Crystal  Symmetry  Case  Functional  Density of states within about 0.2 eV of the Fermi level [states/eV per atom]
(100)-oriented Fr$_2$WOCl$_5$ surface  I4mm  film 10.7 angstroms in thickness  HISS  0.532
(110)-oriented Hf$_3$TiIn surface  Cmcm  film 8.1 angstroms in thickness  HSE06  0.895